Calculated properties

A Ga atom (bonded to 4 O; 2.82 Å from the defect) at an O vacancy (charge 0; the missing O was bonded to 1 In, 1 Ga and 1 Zn; nearest metals Zn at 1.7 Å, In at 1.7 Å, Ga at 2.8 Å, In at 3.1 Å and Ga at 3.3 Å) in a-InGaZnO4 at a low density of 5.24 g/cm³ was studied in HSE06 on r2SCAN geometries (remark: such values missed their lab check; a learned potential made the glass), where its ⁷¹Ga quadrupole coupling constant (C_Q) equals 20.8 MHz.